{"compound": "FeIr3Ga2", "space_group": "P4/mmm", "method": "r2SCAN", "net spin moment [μB per atom]": 0.7}
{"compound": "TlPu2Cl6", "space_group": "P-31m", "method": "r2SCAN+rVV10", "net spin moment [μB per atom]": 1.2}
{"compound": "Ag2Pd3O8", "space_group": "C2/m", "method": "r2SCAN", "net spin moment [μB per atom]": 0.0}
{"compound": "Bi2MnFeO6", "space_group": "P1", "method": "r2SCAN+U", "net spin moment [μB per atom]": 0.0}
{"compound": "Tl3Mg2USe6", "space_group": "C2/m", "method": "r2SCAN+rVV10", "net spin moment [μB per atom]": 0.0}
{"compound": "K4Pu2Br9", "space_group": "P-3c1", "method": "r2SCAN+U", "net spin moment [μB per atom]": 0.7}
{"compound": "La6MgIn", "space_group": "P4/mmm", "method": "r2SCAN", "net spin moment [μB per atom]": 0.0}
{"compound": "V4Ga2C", "space_group": "Fd-3m", "method": "r2SCAN", "net spin moment [μB per atom]": 0.0}